Simulation summary

| Formula | Symmetry | System | Method | Electronic density of states near the Fermi level (within about 0.2 eV) [states/eV per atom] | Spin polarisation in the vicinity of the Fermi level [%] | Stress along the uniaxial loading direction (positive for tension) [GPa] |
|---|---|---|---|---|---|---|
| Cu3BaO4 | Cmmm | +2.25% uniaxial strain along [001] | GGA-PBEsol | 0.337 | 1.37 | 1.312 |